According to BLYP, MoSeTe (#186) (remark: doubtful: it includes the strain energy of another functional's geometry) has a ΔE relative to the C2/m configuration of 20.54 meV/atom.

According to DFT (PBEsol), a 2D slab of Ni2PClBr2 (-3% in-plane uniaxial strain perpendicular to the shortest lattice vector) has a resulting in-plane strain in the transverse direction of 0.244 %.

According to DFT (PBE), Ni4CoTi3Si4 (#6) (remark: doubtful: it includes the strain energy of another functional's geometry) has a formation energy of -0.71 eV atom⁻¹.

At the DFT (LDA) level, 4H-Ge (P63/mmc) (+2.25% biaxial strain in the (0001) plane, other dimensions held) shows a lowest optical phonon frequency at Γ (imaginary shown as negative) of 50.20 cm⁻¹.

At the SCAN level, NiCoFe (#156) (remark: doubtful: it includes the strain energy of another functional's geometry) shows a formation energy of 0.00 eV atom⁻¹.

At the hybrid DFT (HSE06) level, AlIn2As3 (#156) shows a calculated minimum vertical band gap of 0.664 eV.

At the DFT (PBEsol) level, TaHfN2 (#187) (ε = +1.5% along [0001], all other strain components zero) shows a density of states within about 0.2 eV of the Fermi energy of 0.307 states/eV per atom, a ⟨v_F⟩ of 5.003 10⁵ m/s, an energy difference ΔE with respect to the unstrained lattice of 4.357 meV/atom and a uniaxial stress (tension positive) of 8.841 GPa.

At the DFT (PBEsol) level, Zn3Ag3Si2 (#25) shows a density of states within about 0.2 eV of the Fermi energy of 0.322 states/eV per atom.

At the PBE+D3(BJ) level, ordered SnS0.5Se1.5 (#156) shows a mass density of 5.909 g/cm^3, an average nearest-neighbor distance ⟨d_NN⟩ of 2.757 Å, an a of 3.778 Å, a length of lattice vector c of 11.52 Å and an avg. NN distance at the Sn site (6 neighbors) of 2.773 Å.

At the DFT (PBEsol) level, rock-salt HfN (Fm-3m) (-2.4% biaxial strain in the (001) plane) shows a density of states within about 0.2 eV of the Fermi energy of 0.297 states/eV per atom and a ⟨v_F⟩ of 10.96 10⁵ m/s.

At the PET-OMat-S (machine-learned potential) level, SnMgO2 (#156) (cell parameters taken from MgZnO2) (remark: without LO-TO splitting) shows a highest Γ-point phonon frequency of 717 cm⁻¹.

At the DFT (r2SCAN) level, HfTi2V2N5 (R-3m) (-1.6% uniaxial strain along [0001]) shows a mean transverse normal strain of 0.502 %.

At the DFT (PBE) level, willemite-II Si3N4 (I-43d) (+3% biaxial strain in the (001) plane) shows a lowest optical phonon frequency at Γ (imaginary shown as negative) of 267.1 cm⁻¹ and an average high-frequency dielectric constant of 4.795. Experiment gives unstrained Si3N4 (amorphous) an electronic permittivity of 3.8.

At the DFT (LDA) level, BiAlCr2 (#4) shows a calculated band gap of 0.00 eV.

At the DFT (LDA) level, MoTi (#65) (+3% uniaxial strain parallel to [001]) (remark: without LO-TO splitting) shows a highest Γ-point phonon frequency of 239 cm⁻¹.

At the PBEsol+D3 level, CdSnO2 (#99) (cell parameters taken from SnZnO2) shows an electron effective mass m* of 0.33 m0.